cubic Fr2YbAgF6 (space group Fm-3m) was studied in DFT-r2SCAN, where its mean Bader basin volume V_Bader of Fr equals 36.6 Å³, its mean Bader basin volume V_Bader of Ag equals 19.4 Å³, its mean Bader basin volume V_Bader of Yb equals 11.9 Å³ and its mean Bader basin volume V_Bader of F equals 15.4 Å³. Selenium incorporated on the phosphorus sublattice in tetragonal Cu4SiP8 (space group I4_1/a) (16f (0.09, 0.14, 0.37)) was studied in DFT-HSE06, where its transition level ε(+/0) measured from the VBM equals 1.34 eV, its transition level ε(+/0) measured down from the CBM equals 0.58 eV, its transition level ε(0/−) measured from the VBM equals 1.44 eV and its transition level ε(0/−) measured down from the CBM equals 0.48 eV. tetragonal Ti2CoNiPt2Al2 (space group P-4m2) was studied in DFT-r2SCAN, where its Ti-site field-gradient asymmetry parameter equals 0.09, its Co-site V_zz equals -0.45 ×10²¹ V/m² and its Co-site field-gradient asymmetry parameter equals 0.19. Fe2Pd8Cu (space group C2/m) was studied in r2SCAN + spin-orbit coupling, where its E_MCA equals 0.30 meV per magnetic atom. Within DFT-r2SCAN, hexagonal Ca2IrIn3 (space group P6_3/mmc) is found to have an Ir-site V_zz of -3.94 ×10²¹ V/m² and an Ir-site field-gradient asymmetry parameter of 0.00. Within DFT-r2SCAN, ZrNi2Ir (space group P4/mmm) is found to have a Ni-site field-gradient asymmetry parameter of 0.08. Within r2SCAN + spin-orbit coupling, orthorhombic SrCaZnP2 (space group Cmc2_1) (remark: The undoped crystal's own electrons and holes change the coefficient by 10 μV/K or more up to 10¹⁸ per cm³ at 600 K and up to 10¹⁹ at 900 K, and the second set's often at heavier doping and lower temperature too. Those values hang on the gap, and on giving electrons and holes the same relaxation time. r2SCAN usually makes a gap too narrow. HSE06 gives these bands a gap of 0.99 eV) is found to have a Seebeck coefficient at zero doping and T = 900 K of 8 uV/K. Gallium incorporated on the germanium sublattice in kyanite-type Al2GeO5 (2i site at (0.21, 0.7, 0.07), under the growth conditions most favorable for the defect) was studied in r2SCAN with HSE06 band edges (remark: further charges may be stable), where its defect formation enthalpy with the Fermi energy at midgap equals 0.39 eV. Within DFT-r2SCAN, orthorhombic Zr6PtZn5 (space group Immm) is found to have a Pt-site V_zz of 2.36 ×10²¹ V/m² and a Pt-site field-gradient asymmetry parameter of 0.07. tetragonal CuIn3P2S2 (space group P-4m2) was studied in GW (G0W0 from HSE06), where its calculated minimum direct band gap equals 1.19 eV, its calculated SOC-corrected band gap equals 1.17 eV and its calculated smallest same-k valence-to-conduction gap with SOC equals 1.17 eV. Within r2SCAN+U, monoclinic SrMo3O6(PO4)2 (space group P2_1/m) (for T = 300 K) is found to have a lattice heat conductivity of 2.0 W/mK, a lattice contribution to thermal conductivity in the isotopically pure limit of 2.0 W/mK, a polycrystalline lattice thermal conductivity (100 nm grain size) of 1.7 W/mK, a phonon thermal diffusivity of 0.94 mm²/s and a heat-capacity-weighted phonon–phonon linewidth in per cent of frequency of 2.2. NiSeO3·2H2O (space group P21/c) (at 300 K) was studied in r2SCAN+U, where its heat-capacity-weighted phonon–phonon linewidth in per cent of frequency equals 3.1.